We ran LAK on the (10-10) surface of MgCd2Zn3S6 (P31m) (5.9 Å film) (remark: doubtful: it includes the strain energy of another functional's geometry) and found that its surface energy σ is 0.51 J/m². When a neutral hafnium-on-zirconium antisite in ordered Hf0.5Zr0.5Ta2 (F-43m) (24-atom supercell) is calculated with BEEF-vdW, the near-Fermi-level density of states (DOS, window half-width ≈ 0.4 eV) is 1.885 states/eV per atom. When a neutral Cs interstitial in CsScHgF6 (P312) (27-atom cell) is calculated with DFT (PBEsol), the M_tot per cell is 1 Bohr magnetons and the maximum local spin moment is 0.191 Bohr magnetons. When strontium palladium copper germanide (SrPdCuGe2) (I-4m2) is calculated with PET-OMAD-S (machine-learned potential), the K0 is 80 GPa. We ran HISS on a (001)-oriented surface of Ca-Ni compound Ca2Ni (Cmcm) (d_slab = 7.9 Å) and found that its WF is 2.63 eV. We ran WC on a (100)-oriented surface of Ni-Mn-Ga compound Ni2MnGa (I4/mmm) (d_slab = 7.5 Å) and found that its near-Fermi-level density of states (DOS, window half-width ≈ 0.2 eV) is 0.710 states/eV per atom, its spin polarisation of the electronic states near the Fermi level is -12.65 % and its maximum local spin moment is 4.112 Bohr magnetons. When a (001)-oriented surface of nickel antimonide (NiSb2) (Pa-3) (d_slab = 6.2 Å) is calculated with DFT (r2SCAN), the surface energy σ is 0.59 J/m². When Ba substituting for Y in orthorhombic LaYO3 (Pnma) (12.5% Ba) is calculated with SCAN+rVV10, the M_tot per cell is 0.999 Bohr magnetons and the maximum local spin moment is 0.548 Bohr magnetons. When FrAgF5 (C2/m) is calculated with DFT (r2SCAN), the minimum atomic pair distance r_min is 1.910 Å. When a (100)-oriented Pb2SnSSe2 surface (Imm2) (d_slab = 8.5 Å) is calculated with PET-OMAD-S (machine-learned potential), the surface energy σ is 0.32 J/m². We ran DFT-LDA on the (11-20) surface of Cu3Sn (P63/mmc) (5.5 Å film) and found that its WF is 4.44 eV. We ran rVV10 on an ultrathin sheet of PbCdBr2I2 (C2/m) (4L) and found that its calculated smallest valence-to-conduction band gap at the same k-point is 2.267 eV.